Simulation summary

Compound; System; Method; Remark; Result
amorphous Ta2O5 with 4.7×10¹⁴ OH/cm²; "reaction O-H* + MoO2Cl2 → O-MoO2Cl* + HCl at a full inhibitor layer of ethanol (bound by EtOH + OH* → C2H5O* + H2O; 4.7 per nm²), less one molecule per cell,, 1.27 nm² supercell, gas pressure 10 Pa"; transition-state theory on ωB97M-V//r2SCAN+rVV10; "not checked against measurements; from a constrained structure, not a true saddle; one patch of a glass that a learned potential made; the products lie above the transition state; the slab has a lower form; with estimated vibrations"; "log10 of the net turnover frequency in s⁻¹ at 250 °C, neglecting competing reactions 2.3; log10 of the net turnover frequency in s⁻¹ at 400 °C, neglecting competing reactions 2.1; log10 of the net turnover frequency in s⁻¹ at 550 °C, neglecting competing reactions 1.8"
single Ir atom on freestanding pristine monolayer 1T-ZrS2; -; RPBE on r2SCAN+rVV10 geometries; "the same calculation in r2SCAN+rVV10 missed its lab check; may not be converged"; energy of the transition state for crossing the sheet, with the free atom as zero -2.80 eV
gaseous Hf(MeCp)Me3; -; PBE0-D3(BJ); -; "total dipole moment 1.63 D; HOMO level -6.93 eV; computed HOMO–LUMO gap 6.39 eV; zero-point correction 561.5 kJ mol⁻¹; S°_298 512 J/(mol K); ω of the strongest IR band (harmonic) 498 cm⁻¹"
electron-impact ion-pair formation from gas-phase P(O)H giving PO⁺ and H⁻; -; PBE0-D3(BJ)//ωB97X-D3(BJ); not checked against measurements; thermodynamic threshold (T = 0 K) 10.70 eV
the reaction Ni(iPr-dad)2* → Ni(iPr-dad)* + iPr-dad* on Ni-terminated δ-Ni2Si(100) (axes b < a < c); iPr-dad: 1,4-diisopropyl-1,4-diazabutadiene; RPBE//rev-vdW-DF2; the reactant is unbound in this method, so this means little; Ea from the adsorbed reactant 1.26 eV
formation of [Zr(C3H4O3)(OH)2(H2O)3] and H2O from [Zr(OH)4(H2O)2] and C3H6O3 in aqueous solution; ligand, in any protonation state: L-lactate; ωB97M-V/SMD//B3LYP-D4 with 12 explicit outer waters; not checked against measurements, and ωB97M-V/SMD's mean absolute error on binding constants is 1.8 log units; "decimal logarithm of the equilibrium constant K at 25 °C 10.1; standard molar Gibbs energy of reaction at 25 °C -57.6 kJ mol⁻¹"
a-InGaZnO4 with OH coverage of 6.9 nm⁻²; "surface O atom (bonded to H, Zn and Ga; donating an H bond to Br; 0.5 Å below the adsorbate-free surface's top heavy atom) beside reacted HBr (split into Br (on Ga) and H (on O)), adsorption density 0.86 nm⁻²"; r2SCAN ΔSCF on r2SCAN+rVV10 geometries; "its lab check passed, but had no case like this; one small patch, and a learned potential made the glass; the surface is metastable, as it has a lower form; other products may be lower"; "O 1s binding energy (referenced to the vacuum level of the adsorbate-free surface, calibrated to one measured line) 536.54 eV; O 1s binding energy shift relative to the substrate peak 1.99 eV; O 1s core-level shift excluding final-state screening, relative to the same line of the substrate 0.70 eV; final-state contribution to the O 1s core-level shift relative to the substrate peak 1.29 eV"
ZB InP; -; HSE06; -; "d_P–In (4 nearest In) 2.56 Å; P–In stretching force constant for the 4 nearest In neighbors 5.8 eV/Å²"
Sn on Si's site in free-standing monolayer MoSi2N4; -; HSE06; -; "maximum stable charge state 0.00 e; most negative stable charge state -2 e"
amorphous SiO2 with 4.1 Si-CH3 groups/nm²; reaction Mo(CO)6 → MoC6O6(CH3)* (in which the surface's Si-C bond parts, with what it took from the surface in brackets), cell footprint 1.45 nm²; r2SCAN+rVV10; "not checked against measurements; may include the release of crowding strain; one patch of a glass that a learned potential made; the slab may have a lower form"; reaction energy to the adsorbed products, relative to the separated reactants 0.04 eV
S-substitutional Ti in freestanding ML 1T-SnS2; -; HSE06; "the same atoms are lower as another defect; not checked against measurements"; formation energy when neutral (from hcp Ti and α-S) 1.59 eV
180° polarization domain wall on (31-40) in wurtzite-structure AlP; an IDB* broken by a kink at every 3.5 cells, which steps forward by shifting these kinks along, with both directions across the polar axis strained by +3%; r2SCAN+rVV10; this method missed its lab check; excess length normal to the domain wall 7 pm
Si(100)-2×1:H, with a single H on every dimer atom; "reaction Si-H* + MoCl5 → Si-MoCl4* + HCl at a full inhibitor layer of butylphosphonic acid (bound by BuPO3H2 + H* → PC4H10O3* + H2; 5.1 per nm²), less one molecule per cell,, 1.18 nm² supercell, gas pressure 10 Pa"; transition-state theory on r2SCAN+rVV10; "not checked against measurements; a higher saddle may lie on the way; an unconfirmed saddle; the separated products may be too high; with estimated vibrations"; "log10 of the net turnover frequency in s⁻¹ at 250 °C, neglecting competing reactions -22.2; log10 of the net turnover frequency in s⁻¹ at 400 °C, neglecting competing reactions -17.2; log10 of the net turnover frequency in s⁻¹ at 550 °C, neglecting competing reactions -14.1"
Sn_Co defect 3.0 Å beneath the Co/Si-terminated (100) surface of CoSi; -; r2SCAN+rVV10 on rescaled rev-vdW-DF2 geometries; "the same calculation in rev-vdW-DF2 missed its lab check on pure metals; the slab may have a lower magnetic state; the clean slab may be magnetic; metastable, as a structure with a displaced host atom lies over 1 eV lower"; substitution energy (Sn taken from solid α-Sn, Co returned to ferromagnetic solid Co) 4.13 eV
scission of TiI2* into TiI* and I* on γ-TiAl(110) terminated by Al; -; rev-vdW-DF2; -; "Ti–I distance in the transition state, breaking bond 3.81 Å; imaginary frequency of the transition state (magnitude, rigid slab) 11 cm⁻¹; net Bader charge on the adsorbate in the activated complex -0.51 e; ZPE(TS) − ZPE(reactant state) -0.01 eV"
Ta at the Σ5 [001] symmetric tilt grain boundary with (210) boundary plane in fcc Cu; substitutional (Cu replaced), solute loading 1.17 atoms per nm²; PBEsol + Landauer transport; "the same calculation in r2SCAN missed its lab check on pure metals' clean boundaries; may not be converged"; "solute-induced increase in specific grain boundary resistance 0.259 fΩ m²; specific resistance (resistance × area) 0.398 fΩ m²; mean probability of electron backscattering at the interface 31.6 %; Landauer conductance per unit cross-sectional area 0.7934 ×10¹⁵ S/m²"